First-principles data

MgCd2AsClI2 [Pm, monoclinic]; PBEsol+U (remark: doubtful); average high-frequency dielectric constant 5.321; static refractive index n(0) averaged over directions 2.307
BeO [F-43m]; PBEsol; average high-frequency dielectric constant 3.134; average lattice thermal conductivity at room temperature 433.2 W m⁻¹ K⁻¹; mean phonon thermal conductivity κph at room temperature, excluding phonon-isotope scattering 444.5 W m⁻¹ K⁻¹; static refractive index n(0) averaged over directions 1.770; optical anisotropy Δn (ne − no) 0.000 [experiment: BeO (P63mc): electronic permittivity 3 (optical dielectric constant), thermal conductivity 272 W/(m K) (ceramic, 300 K, 2% porosity); BeO (bromellite, P63mc): size of the birefringence 0.015 (at 589 nm); BeO (hexagonal, P63mc): refractive index 1.719 (293 K)]